crystal; symmetry; case; method; result
sodium niobium selenide (Na2NbSe3); C2/m, no. 12; -; r2SCAN+rVV10; bulk modulus 45 GPa
barium carbide (Ba2C3); I-43d, no. 220; -; DFT-r2SCAN; "least plasma energy over polarisations 1.17 eV; ratio of the second-greatest to the greatest of the three principal plasma energies 1; share of sunlight that a flat surface absorbs 63 %; transmittance of daylight through a film 10 nm thick 92 %; plasmonic quality −ε1/ε2 at 633 nm 0.60; reflectance at 633 nm 34 %"
orthorhombic CrVO4; Cmcm; temperature: 300; Boltzmann equation in r2SCAN; "mean width of the phonons, as a share of their frequency, at 300 K by the Boltzmann equation in r2SCAN 0.65 %; share of the lattice thermal conductivity that is tunnelling between modes at 300 K by the Boltzmann equation in r2SCAN 0.76 %"
aluminum phosphide (AlP); Iba2, no. 45; (510) face; DFT-r2SCAN; surface energy 0.86 J/m²
barium copper sulfide (BaCu2S4); P42/mnm, no. 136; -; DFT-HSE06; computed band gap 0.65 eV
ScHfPd6 intermetallic; Fm-3m, no. 225; -; DFT-r2SCAN; formation energy -0.90 eV per atom
CuTe; Fm-3m; (111) surface; r2SCAN+rVV10; surface energy 0.25 J/m²
niobium antimonide (Nb3Sb); Pm-3n, no. 223; -; DFT-r2SCAN; "shear modulus 87 GPa; Young's modulus 225 GPa"